compound & space group & case & method & result \\
\hline
Hf2TaCo4Ge2Si2 & Imm2 & - & PET-OMat-S (machine-learned potential) & B$_{0}$ 182 GPa \\
ZnCu$_{2}$SiO$_{4}$ & C2/m & (010) face, 4.2 Å film & r²SCAN & IP 4.95 eV \\
β-ditantalum nitride & - & (10$\bar{1}$1) face, 13.4 Å film & r2SCAN+SOC & density of states within about 0.2 eV of the Fermi energy 0.470 states/eV per atom \\
HfTi2Te2Se4 & C2/c & - & r2SCAN+D3(BJ) & average distance d$_{avg}$ from Se to the 3 nearest atoms 2.590 Å; average distance d$_{avg}$ from Te to the 3 nearest atoms 2.804 Å \\